zincblende Si₀.₅Ge₀.₅(110) surface, 7.8 Å film, hydrogen-capped
functional: DFT (PBEsol)
EA: 3.40 eV

BiSb3Te6, neutral Te vacancy (site 1 of 6) in a sheet, 20-atom cell
functional: DFT (PBEsol)
remark: doubtful
EA: 4.37 eV

ZnCd₂SSe₂(010) surface in Cm, 6.3 Å film
functional: HSE06@PBE
EA: 3.88 eV

HfSSe in C2/m, 2D sheet, 3 layers
functional: r2SCAN+rVV10
EA: 5.15 eV